Calculated properties

formula, space group, system, functional, remark, result
Mg3La4Ag, P4/mmm, -, DFT-r2SCAN, -, D(E) averaged from about 0.2 eV below to about 0.2 eV above E_F 0.937 states/eV per atom
CuAuSn, I4/mmm, "under biaxial strain of +3% in the (001) plane, other dimensions fixed", DFT (LDA), -, "D(E) averaged from about 0.2 eV below to about 0.2 eV above E_F 0.308 states/eV per atom; elastic strain energy 20.35 meV/atom; average in-plane normal stress (+ tensile, − compressive) 5.864 GPa"
Zr2Se3, R-3, -, SCAN, -, D(E) averaged from about 0.2 eV below to about 0.2 eV above E_F 0.413 states/eV per atom
In3S4, Cmmm, -, DFT (LDA), -, D(E) averaged from about 0.2 eV below to about 0.2 eV above E_F 0.132 states/eV per atom; isotropic shear modulus μ (Hill approximation) 35.14 GPa; Hill-averaged Young's modulus 88.02 GPa; isotropic Poisson ratio (VRH) 0.253; v_L (polycrystal) 4.562 km s⁻¹; transverse sound velocity v_t of the polycrystalline aggregate 2.625 km s⁻¹
CaPdPO6, P312, -, DFT-r2SCAN, "doubtful: the average over energy may be far from the value at the Fermi level itself, and can even change the other way", D(E) averaged from about 0.2 eV below to about 0.2 eV above E_F 0.659 states/eV per atom
Mo2WRu4Co, C2/m, external pressure of 10 GPa, rSCAN, -, D(E) averaged from about 0.2 eV below to about 0.2 eV above E_F 0.795 states/eV per atom
ZrNbC2, P-6m2, external pressure of 5 GPa, DFT-PBEsol, -, D(E) averaged from about 0.2 eV below to about 0.2 eV above E_F 0.487 states/eV per atom; mean Fermi velocity ⟨v_F⟩ 4.614 10⁵ m/s
Mo2NiPt, Pmm2, external pressure of 2 GPa, TM, -, D(E) averaged from about 0.2 eV below to about 0.2 eV above E_F 0.798 states/eV per atom; mean Fermi velocity ⟨v_F⟩ 3.335 10⁵ m/s